DFT results

At the r2SCAN with semicore states level, an In atom (bonded to 6 O at 2.17 to 2.42 Å) in amorphous indium zinc oxide with an atomic In:Zn ratio of 2:1 (non-defective cell, melt-quench realization 7) (remark: such values missed their lab check, which had only other elements; a learned potential made the glass) shows a quadrupole coupling C_Q of ¹¹⁵In of -173 MHz.
According to HSE06 ΔSCF on r2SCAN+rVV10 geometries, a surface O atom (bonded to 3 La, and to Hf of the adsorbate; 0.3 Å below the adsorbate-free surface's top heavy atom) beside the adsorbed product of the step O-H* + O-Hf(C5H5)(NMe2)2* → (O)2Hf(C5H5)(NMe2)* + HNMe2 (earlier: HfCp(NMe2)3 binds at O-H and loses NMe2 as HNMe2) on hydroxylated h-La₂O₃(0001) with 10.0 OH nm⁻² (areal coverage of 0.83 per square nanometer) (remark: its lab check passed, but had no case like this; one of several forms of this termination; the surface is metastable, as it has a lower form; the product may have lower forms; a little less sure, as it converged slowly) has a core-level O 1s binding energy (from the vacuum level of the adsorbate-free surface, calibrated to one measured line) of 533.01 eV.
According to r2SCAN+rVV10, a Cl atom (bonded to Cl, and to Hf of the surface) of intact adsorbed Cl2 on bare monoclinic-phase HfO₂ (-111) substrate (areal coverage of 0.76 per square nanometer) (remark: at best metastable, as a reacted form is lower) has a bond length Cl-Cl of 2.06 Å, a bond length Cl-Hf (to the surface) of 2.65 Å and a height above the adsorbate-free surface's top heavy atom of 1.2 Å.
At the r2SCAN on HSE06 geometries level, Ag on Al's site in wurtzite AlN in P63mc (charge 0, spin 1, about C1 symmetry, nucleus: N with 3 Al at 1.87 to 1.89 Å and 1 Ag at 2.17 Å, with the most spin) shows a quadrupole coupling eQVzz/h of ¹⁴N of 3.85 MHz and a net spin on the atom (in its Voronoi cell) of 0.441 electrons.
At the harmonic transition-state theory on rev-vdW-DF2 level, the reaction Cu(P(CH3)3)(Cp)* → Cu(P(CH3)3)* + (Cp)* on Al-terminated θ-CuAl2(001) precovered with 2.7 CH3CH(CH2)CH3 per nm² (slab cell with a surface area of 1.83 nm²) (remark: this method missed its lab check on clean surfaces' barriers; the surface itself rearranges; a bond is so stretched that an adsorbate may be little more than its pieces; the layer rearranges into a higher form than its reference, and a lower one may exist; the saddle has no imaginary mode on a rigid slab; the search may have missed a lower arrangement of the layer; may be too fast, as any rise to the separated fragments isn't counted) shows a log10 of the forward rate constant in s⁻¹ (200 °C) of 10.6, a log10 of the forward rate constant in s⁻¹ (300 °C) of 11.0 and a log10 of the forward rate constant in s⁻¹ (400 °C) of 11.2.
At the r2SCAN meta-GGA level, an extra Na atom in amorphous Ir45Ta55 (relaxed from the largest voids, mean over sites) (remark: not checked against measurements; a learned potential made the glass) shows a solution energy (against bulk Na) of 2.61 eV and a solution energy at the easiest hop's saddle (against bulk Na) of 4.16 eV.
At the r2SCAN ΔSCF on r2SCAN+rVV10 geometries level, an N atom (in C6H17N3Zr; bonded to 2 C and Zr; accepting an H bond from O) of the adsorbed product of the step O-Zr(NMe2)3* + O → O-Zr(NMe2)2(NMeCH2)* + OH (earlier: Zr(NMe2)4 binds at O-H and loses NMe2 as HNMe2) on hydroxylated α-cristobalite SiO₂(101) (single silanols, 4.9 OH/nm²) (areal coverage of 0.61 per square nanometer) (remark: not checked against measurements; the product may have lower forms) shows a core-level N 1s binding-energy shift (relative to N bonded to 2 C and Zr in gaseous Zr(NMe2)4) of 0.78 eV, an initial-state part of the N 1s shift (relative to N bonded to 2 C and Zr in gaseous Zr(NMe2)4) of 1.43 eV and a final-state (screening) part of the N 1s shift (relative to N bonded to 2 C and Zr in gaseous Zr(NMe2)4) of -0.65 eV.
At the RPBE//rev-vdW-DF2 level, MoOCl₄(ads) → MoCl₄(ads) + O(ads) on Si-terminated tetragonal MoSi₂(112), N(CH₃)₂-precovered at 3.2 nm⁻² (slab cell with a surface area of 1.24 nm²) (remark: only an estimate, as no saddle converged) shows an activation barrier from the adsorbed reactant of 0.47 eV and an energy of the transition state relative to the gas-phase reactant of 0.18 eV.